Calculated properties

mBEEF predicts that orthorhombic BaAs2InS4 (I222, orthorhombic) (remark: doubtful: it includes the strain energy of another functional's geometry) has a formation energy of -0.68 eV per atom.

HSE06 hybrid DFT gives monoclinic PdPt5 (C2/m, monoclinic) a formation energy of -0.02 eV per atom.

optB86b-vdW predicts that rhombohedral In4GaN3As2 (R3m, rhombohedral) (remark: doubtful: it includes the strain energy of another functional's geometry) has a formation energy of 0.14 eV per atom.

mBEEF predicts that trigonal MgYAu2Hg2 (P-3m1, trigonal) has a formation energy of -0.59 eV per atom.

DFT (PBEsol) gives AgO (P42/mmc) (remark: doubtful: two programs disagree under PBEsol) a formation energy of -0.12 eV per atom. When Ag2O2 (P21/c) is measured, the formation enthalpy is -24.3 kJ/mol, or -0.063 eV/atom (single crystal, 298 K).

r²SCAN+SOC gives trigonal MgYAlSi2 (P3m1, trigonal) a formation energy of -0.44 eV per atom.

HSE06 hybrid DFT gives rhombohedral MnCo3 (R-3m, rhombohedral) a formation energy of -0.17 eV per atom.

MACE-MPA-0 (machine-learned potential) predicts that VWRhPd (Pmmm) has a formation energy of -0.15 eV per atom.

DFT-LDA predicts that RuAl2 (I4/mmm) has a formation energy of -0.66 eV per atom.

DFT (PBEsol) predicts that hexagonal V4In3 (P6/mmm, hexagonal) (remark: not the ground state; doubtful) has a formation energy of 0.42 eV per atom.

DFT (PBEsol) gives hexagonal NaTlTe2 (P-6m2, hexagonal) a formation energy of -0.40 eV per atom.

SevenNet-0 (machine-learned potential) predicts that monoclinic Na2HgSnSe2S2 (C2, monoclinic) has a formation energy of -0.65 eV per atom.